{"formula": "Mn1 O5 Rh1 Se1", "sg": "Pc, monoclinic", "xc": "r2SCAN+U+rVV10", "D_calc [g/cm³]": 5.88, "decomposition energy (negative if stable) [meV atom⁻¹]": 77, "total density of states (TDOS) at EF [per eV per atom]": 0.09}
{"formula": "Hg1 O2 Zn1", "sg": "R-3m, rhombohedral", "xc": "DFT-r2SCAN", "D_calc [g/cm³]": 9.20, "decomposition energy (negative if stable) [meV atom⁻¹]": 58, "cohesive energy Ec [eV atom⁻¹]": 2.87}
{"formula": "C2 La1 Sc1", "sg": "Pm, monoclinic", "xc": "r2SCAN+rVV10", "D_calc [g/cm³]": 4.91, "decomposition energy (negative if stable) [meV atom⁻¹]": 107, "cohesive energy Ec [eV atom⁻¹]": 6.33, "total density of states (TDOS) at EF [per eV per atom]": 0.43}
{"formula": "N3 Si2 Y1", "sg": "Pnma, orthorhombic", "xc": "DFT-r2SCAN", "D_calc [g/cm³]": 3.86, "decomposition energy (negative if stable) [meV atom⁻¹]": 221, "cohesive energy Ec [eV atom⁻¹]": 5.87}
{"formula": "Hf1 Mo1 O5", "sg": "P-1, triclinic", "xc": "r2SCAN+rVV10", "D_calc [g/cm³]": 7.01, "decomposition energy (negative if stable) [meV atom⁻¹]": 32, "cohesive energy Ec [eV atom⁻¹]": 6.67}
{"formula": "As4 Ba2 Fe3 Ir1", "sg": "P4/nmm, tetragonal", "xc": "DFT-r2SCAN", "D_calc [g/cm³]": 7.21, "decomposition energy (negative if stable) [meV atom⁻¹]": 16, "cohesive energy Ec [eV atom⁻¹]": 4.36, "total density of states (TDOS) at EF [per eV per atom]": 0.29}
{"formula": "La1 Sb1 Te3", "sg": "P2/c, monoclinic", "xc": "r2SCAN+rVV10", "D_calc [g/cm³]": 6.67, "decomposition energy (negative if stable) [meV atom⁻¹]": 32, "cohesive energy Ec [eV atom⁻¹]": 3.90, "total density of states (TDOS) at EF [per eV per atom]": 0.13}
{"formula": "Ge5 Pt4", "sg": "Pnma, orthorhombic", "xc": "DFT-r2SCAN", "D_calc [g/cm³]": 12.30, "decomposition energy (negative if stable) [meV atom⁻¹]": 7, "cohesive energy Ec [eV atom⁻¹]": 5.11, "total density of states (TDOS) at EF [per eV per atom]": 0.25}
{"formula": "Cl1 Co2 F3", "sg": "P4₂/m, tetragonal", "xc": "r2SCAN+U+rVV10", "D_calc [g/cm³]": 4.35, "decomposition energy (negative if stable) [meV atom⁻¹]": 32}
{"formula": "C1 Mn3 Ru1", "sg": "P-4m2, tetragonal", "xc": "DFT-r2SCAN", "D_calc [g/cm³]": 7.75, "cohesive energy Ec [eV atom⁻¹]": 4.69, "total density of states (TDOS) at EF [per eV per atom]": 0.838}
{"formula": "B2 Hf5 Ti2", "sg": "P2₁/m, monoclinic", "xc": "DFT-r2SCAN", "D_calc [g/cm³]": 10.88, "cohesive energy Ec [eV atom⁻¹]": 6.32, "total density of states (TDOS) at EF [per eV per atom]": 0.55}
{"formula": "Cr2 H5 Mn3", "sg": "P-3m1, trigonal", "xc": "DFT-r2SCAN", "D_calc [g/cm³]": 6.20, "decomposition energy (negative if stable) [meV atom⁻¹]": 30, "cohesive energy Ec [eV atom⁻¹]": 2.84, "total density of states (TDOS) at EF [per eV per atom]": 0.38}
{"formula": "Ba1 La1 Nb1 O5", "sg": "P2₁/c, monoclinic", "xc": "DFT-r2SCAN", "D_calc [g/cm³]": 5.97, "decomposition energy (negative if stable) [meV atom⁻¹]": 39, "cohesive energy Ec [eV atom⁻¹]": 6.66}
{"formula": "Zn2N", "sg": "R-3m", "xc": "DFT-r2SCAN", "D_calc [g/cm³]": 5.96, "cohesive energy Ec [eV atom⁻¹]": 2.51, "total density of states (TDOS) at EF [per eV per atom]": 0.272}
{"formula": "Mo1 Nb1 S5 Zr1", "sg": "P1, triclinic", "xc": "r2SCAN+rVV10", "D_calc [g/cm³]": 4.88, "decomposition energy (negative if stable) [meV atom⁻¹]": 35, "cohesive energy Ec [eV atom⁻¹]": 5.63, "total density of states (TDOS) at EF [per eV per atom]": 0.06}
{"formula": "B2 Fe5 S1", "sg": "I4/mcm, tetragonal", "xc": "DFT-r2SCAN", "D_calc [g/cm³]": 6.96, "decomposition energy (negative if stable) [meV atom⁻¹]": 166, "cohesive energy Ec [eV atom⁻¹]": 4.99, "total density of states (TDOS) at EF [per eV per atom]": 0.54}